| Formula | Case | Theory | Remark | Potential energy U, with U = 0 for the slab at rest and the projectile infinitely far away [eV] |
|---|---|---|---|---|
| hydroxylated monoclinic HfO2(-111), with 2.3 terminal OH and 2.3 bridging OH per nm², after adding 3.1 HF per nm² | one impact of a neutral 25 eV Ar atom, normal incidence at 0 K, aimed 0.1 Å off the highest Hf, the path missing an F 0.3 Å above the top by 0.69 Å and an Hf 1.6 Å below the top by 0.10 Å, when the force on the projectile is largest | r2SCAN+rVV10 on r2SCAN geometries | not checked against measurements; one trajectory, not a mean | 7.45 |
| pristine Si0.5Ge0.5(100) in the p(2×2) asymmetric-dimer configuration | one impact of a neutral 15 eV Ar atom, incidence along the surface normal, lateral distance 0.80 Å to an Ge at the top and 1.81 Å to an Ge 1.5 Å below the top, slab temperature 0 K, at peak projectile force | r²SCAN | not checked against measurements; one trajectory, not a mean | 7.33 |
| F-Si(100)(2×1) with one Si-F bond on each dimer atom | one impact of a neutral 25 eV F atom, θ = 0°, impact point 0.1 Å from the uppermost Si atom, impact parameter 0.59 Å to an F at +1.5 Å and 0.10 Å to an Si at 0 Å relative to the top, Ts = 0 K, at the instant of maximum projectile force | PBEsol on r2SCAN geometries | not checked against measurements; one trajectory, not a mean | 6.29 |
| non-crystalline SiO2 having 1.4 free OH groups per nm² of surface | one impact of a neutral 25 eV Xe atom, 0 K slab, normal-incidence trajectory whose line lies 0.34 Å from O 0.6 Å under the top and 1.46 Å from Si 1.2 Å under the top, taken at the projectile's force maximum | RPBE on r2SCAN geometries | not checked against measurements; one trajectory, not a mean; a learned potential made the glass | 5.61 |
| GaN(0001) with three Cl for every four top Ga atoms | one impact of a neutral 15 eV Ar atom, along the surface normal, aiming point 0.1 Å from the uppermost Ga atom, trajectory missing Cl 1.8 Å above the top by 1.78 Å and Cl 1.8 Å above the top by 1.85 Å, 0 K slab, at the instant of maximum force on the projectile | RPBE on r2SCAN geometries | not checked against measurements; one trajectory, not a mean | 6.16 |
| adsorbate-free buckled-dimer Ge(100)-p(2×2) surface | one impact of a neutral 25 eV Ar atom, θi = 0°, aim point 0.1 Å off the centre of the largest gap between the top atoms, impact parameters 1.88 Å to Ge (1.6 Å below the top) and 0.26 Å to Ge (3.0 Å below the top), T = 0 K, at the instant of maximum force on the projectile | r²SCAN | not checked against measurements; one trajectory, not a mean | 17.16 |
| β-Si3N4(0001), bare and reconstructed | one impact of a neutral 25 eV Ne atom, 0 K slab, normal-incidence trajectory whose line lies 1.78 Å from N 0.8 Å under the top and 0.46 Å from Si 1.9 Å under the top, taken at the projectile's force maximum | RPBE on r2SCAN geometries | not checked against measurements; one trajectory, not a mean | 16.16 |
| bare TiN(100) | one impact of a neutral 25 eV Cl atom, incident along the normal, on a line that passes 1.08 Å from N at the top and 1.12 Å from Ti 0.2 Å below the top, slab at 0 K, at the moment of the greatest force on the projectile | r²SCAN | not checked against measurements; one trajectory, not a mean | 11.15 |